[rev-vdW-DF2] reaction CO2* → CO* + O* on Al/Ni-terminated NiAl(110) precovered with 4.3 CO per nm², surface cell area 0.94 nm² (remark: not checked against measurements): surface reaction energy ΔE, each adsorbate in its own cell = -0.89 eV
[optB88-vdW//rev-vdW-DF2] the reaction MoHCp(CO)3* → MoHCp(CO)2* + CO* on Mo(110) (remark: this method puts whole depositions too far uphill): surface reaction energy ΔE, each adsorbate in its own cell = -0.61 eV
[ωB97M-V//r2SCAN+rVV10] amorphous SiO2 with 4.1 OH per nm², carrying the product of O-H* + Mo(PhEt)2 → O-Mo(PhEt)(PhEt·H)*, reaction Mo(PhEt)(PhEt·H)* + H2 → MoH(PhEt)* + PhEt·H2, 1.45 nm² supercell (remark: not checked against measurements; one patch of a glass that a learned potential made; the precursor's own reaction is doubtful; the slab has a lower form): ΔE, separated reactants → adsorbed products = 0.57 eV, energy of the separated products relative to the separated reactants = 1.69 eV, by-product desorption energy = 1.12 eV
[rev-vdW-DF2//r2SCAN+rVV10] bare ruthenium(0001), reaction [C6H5N]H* + Ru(EtCp)(NC4H4) → [C6H5N]Ru(NC4H4)* + EtCpH (Ru(EtCp)(NC4H4) = (ethylcyclopentadienyl)(pyrrolyl)ruthenium) at a full inhibitor layer of aniline (bound by aniline → C6H6N* + ½ H2; 1.9 per nm²), 1.57 nm² supercell (remark: not checked against measurements; other bonds change too): ΔE, separated reactants → adsorbed products = -0.27 eV, energy of the separated products relative to the separated reactants = -0.02 eV
[optB88-vdW//rev-vdW-DF2] the reaction CH3CH2CH2C* → CH3CH2CHC* + H* on Al-terminated γ-TiAl(110) (remark: not checked against measurements): surface reaction energy ΔE, each adsorbate in its own cell = -0.05 eV
[optB88-vdW//rev-vdW-DF2] the reaction Ir(cod)(Cp)* + O* → Ir(cyclo[CCHCHCHCH])(cod)* + OH* on Ir(111), cod: 1,5-cyclooctadiene (remark: this method puts whole depositions too far uphill): surface reaction energy ΔE, each adsorbate in its own cell = -2.40 eV
[RPBE//rev-vdW-DF2] CH2CC* → CH2* + C2* on Si-terminated RhSi(011) (MnP type, lattice parameters b < a < c) (remark: not checked against measurements): surface reaction energy ΔE, each adsorbate in its own cell = 0.67 eV
[rev-vdW-DF2] loss of O from cyclo[CH(O)CHCHCHCHCH](a) to yield C6H6(a) + O(a) on Rh(211) (remark: not checked against measurements): surface reaction energy ΔE, each adsorbate in its own cell = -1.13 eV
[optB88-vdW//r2SCAN+rVV10] Cu2O(100) with 5.6 bridging OH/nm² (model of native copper oxide), reaction C2H3O2* + H2O → AcOH + OH* at a full inhibitor layer of acetic acid (bound by AcOH + OH* → C2H3O2* + H2O; 5.6 per nm²), 1.43 nm² supercell (remark: r2SCAN+rVV10 missed its lab check on layers' densities and losses; the reference surface relaxed to a lower form): ΔE, separated reactants → adsorbed products = -0.54 eV, energy of the separated products relative to the separated reactants = 0.30 eV, by-product desorption energy = 0.85 eV
[rev-vdW-DF2] CH3* → CH2* + H* on Al/Rh-terminated RhAl(110) (remark: not checked against measurements): surface reaction energy ΔE, each adsorbate in its own cell = 0.26 eV
[r2SCAN+rVV10//rev-vdW-DF2] Al(C2H5)2Cl* → Al(C2H5)2* + Cl* on Al/Sc-terminated Al3Sc(111) (remark: this method puts whole depositions too far uphill): surface reaction energy ΔE, each adsorbate in its own cell = -0.11 eV
[rev-vdW-DF2] reaction MoH2Cp2* → MoH2(Cp)* + (Cp)* on Mo/N-terminated β-Mo2N(001) (remark: this method puts whole depositions too far uphill): surface reaction energy ΔE, each adsorbate in its own cell = -0.38 eV
[optB88-vdW//r2SCAN+rVV10] bare W(110), reaction HfCl4 → HfCl3* + Cl* at a full inhibitor layer of C6H6 (bound by C6H6 → C6H5* + ½ H2; 2.7 per nm²), less one molecule per cell,, 1.48 nm² cell (remark: not checked against measurements): ΔE, separated reactants → adsorbed products = -2.51 eV
[ωB97M-V//r2SCAN+rVV10] OH-terminated amorphous Al2O3 (7.2 OH nm⁻²), reaction Mo(MeCp)(CO)2(NO) → Mo(MeCp)(CO)(NO)* + CO (Mo(MeCp)(CO)2(NO) = dicarbonyl(methylcyclopentadienyl)(nitrosyl)molybdenum), 1.11 nm² supercell (remark: not checked against measurements; one patch of a glass that a learned potential made; the slab has a lower form): ΔE, separated reactants → adsorbed products = -0.82 eV, energy of the separated products relative to the separated reactants = -0.63 eV, by-product desorption energy = 0.20 eV
[RPBE//rev-vdW-DF2] scission of CH3CH2CH3* into CH3CH2CH2* and H* on the (011) face of PtSi terminated by Si (axes b < a < c) (remark: not checked against measurements): surface reaction energy ΔE, each adsorbate in its own cell = -0.96 eV
[optB88-vdW//r2SCAN+rVV10] OH-terminated amorphous Ta2O5 (4.7 OH nm⁻²), reaction O-H* + Ru(EtCp)(NC4H4) → O-Ru(NC4H4)* + EtCpH (Ru(EtCp)(NC4H4) = (ethylcyclopentadienyl)(pyrrolyl)ruthenium), 1.27 nm² supercell (remark: not checked against measurements; one patch of a glass that a learned potential made; the slab has a lower form): ΔE, separated reactants → adsorbed products = -0.62 eV, energy of the separated products relative to the separated reactants = 0.95 eV, by-product desorption energy = 1.57 eV